We ran r²SCAN ΔSCF on V_Zr in ordered Hf0.5Zr0.5O2 (space group Pc, no. 7) (polar orthorhombic phase, Hf and Zr in alternate (001) planes, charge -2, atom: O with 1 O at 1.49 Å and 1 Hf at 2.12 Å, 1.7 Å from the defect) (remark: such values missed their lab check) and found that its O 1s BE shift referenced to the same crystallographic site in the pristine host is 1.19 eV, its O 1s BE shift referenced to the mean over O sites in the pristine host is 0.97 eV, its initial-state term of ΔEB(O 1s) (defective minus perfect crystal, same site) is 0.96 eV and its core-hole screening component of the oxygen 1s XPS chemical shift vs. the same crystallographic site in the defect-free crystal is 0.23 eV. We ran rev-vdW-DF2//r²SCAN+rVV10 on the etch step (*O)SiF3 + ClF3(g) → *OClF2 + SiF4(g) (ClF3 breaking the last Si-O back bond; once the site has reacted with 1 HF) on a-SiO2 surface at a coverage of 4.1 F nm⁻² (at the Si that starts bonded to F at 1.56, F at 1.57, F at 1.57 and O at 1.61 Å, whose 1.61 Å bond breaks, 1.45 nm² cell) (remark: not checked against measurements; a better way to the gas may need less; one patch of a glass that a learned potential made; one site of one small amorphous model; other bonds change too; the surface is metastable, as it has a lower form) and found that its energy required to desorb the volatile reaction product is 0.31 eV. When an O atom (bonded to 3 In and 1 Zn; 2.61 Å from the defect) at an O vacancy holding one H (charge +1; as H on metal; the missing O was bonded to 2 In, 1 Ga and 1 Zn; nearest metals Ga at 2.0 Å, In at 2.3 Å, Zn at 2.3 Å, In at 2.4 Å and Zn at 3.3 Å) in InGaZnO4 with an amorphous structure is calculated with r²SCAN (remark: not checked against measurements; a learned potential made the glass; without the cell's charged background, about 0.2 eV higher per unit of positive charge; with the core hole its sign may differ), the initial-state O 1s core-level shift (CLS) from the mean O binding energy in the defect-free film is 0.71 eV and the O 1s BE shift (initial state only, same atom, defective minus pristine) is 0.46 eV. When In_Zr in monoclinic zirconium oxide (net spin 1 μB at charge 0 and 0 μB at charge -1) is calculated with HSE06 (remark: the same atoms are lower as another defect; the host also self-traps holes; such energies were too low in their lab check), the vertical optical ionization energy, hole to the valence band, initial charge state 0 is 2.13 eV. We ran ωB97M-V//ωB97X-D3(BJ) on the gas-phase dissociative electron attachment e⁻ + SnEtCl3 → SnEtCl2⁻ + Cl (remark: not checked against measurements) and found that its thermochemical onset at 0 K is 0.68 eV. We ran binary-encounter-Bethe (BEB) theory on Hartree-Fock orbitals with an ωB97M-V threshold on gaseous MoBr5 (name: molybdenum pentabromide) (remark: not checked against measurements; its ionization threshold is unsure; Hartree-Fock's electronic state may differ from DFT's) and found that its σ_max (total electron-impact ionization) is 22.7 Å² and its electron energy at the peak of the ionisation cross section is 65 eV. We ran ωB97M(2)//PBE0-D3(BJ) on the gas-phase reaction IrH(CO)4 → IrH(CO)3 + CO (remark: not checked against measurements) and found that its enthalpy of reaction at 298 K is 108.7 kJ mol⁻¹. When an In atom (with a share of the trapped electrons; neighbours O at 2.14, 2.19, 2.31 and 2.33 Å; nearest metal Zn at 2.87 Å; 5.55 Å from the defect) at interstitial H (charge -1; as a hydroxyl; nearest metals Zn at 2.4 Å, Zn at 2.5 Å, In at 2.6 Å, In at 2.6 Å and In at 2.8 Å) in a-In-Zn-O (cation ratio In:Zn = 1:2) is calculated with r²SCAN ΔSCF (remark: not checked against measurements; a learned potential made the glass; it may ionize in a larger cell; metals trap two of the electrons, and in HSE06 such forms are almost never as stable as charge +1; includes a lasting rearrangement of the glass; without the cell's charged background, about 0.2 eV higher per unit of positive charge), the ΔBE(In 3d) relative to the In mean in the defect-free film is -0.46 eV. We ran PBEsol on the band of the antisymmetric Hf-Cl stretch of Cl bonded to Hf (2 modes per cell) at the reacting site after the step Si-H* + HfCl4 → Si-HfCl3* + HCl on H–Si(110) (one Si–H bond per surface Si) (1.3 nm² cell) (remark: not checked against measurements; the product may have lower forms; rough, from few k-points) and found that its IR intensity per cell summed over both in-plane directions is 190 km/mol. We ran r²SCAN+rVV10 on the reaction Ru(EtCp)2 → C14H17Ru* + H* (by C-H scission; Ru(EtCp)2 = bis(ethylcyclopentadienyl)ruthenium) at a full inhibitor layer of isopropanol (bound by iPrOH → C3H7O* + ½ H2; 3.8 per nm²) on pristine Ru(0001) (1.57 nm² cell) (remark: not checked against measurements; the inhibitors move aside, over an unknown barrier) and found that its reaction energy from the separated reactants to the adsorbed products is -0.43 eV. When the elementary step SiH3OC(CF3)(CHC(CF3)(O))* → SiH2OC(CF3)(CHC(CF3)(O))* + H* over the Ir(111) slab is calculated with harmonic transition-state theory on RPBE//rev-vdW-DF2 (remark: the path may rise further; it probably has a faster way to split; only an estimate, as no saddle converged), the log10 of the reactive uptake coefficient per gas-surface collision at T = 300 °C is -9.5. We ran ωB97M-V//ωB97X-D3(BJ) on gaseous Mo(SiH3O)(OH)I2 (remark: the singlet is spin-contaminated, so the true gap may be twice this) and found that its ΔEST (singlet minus triplet) is 32.4 kJ mol⁻¹.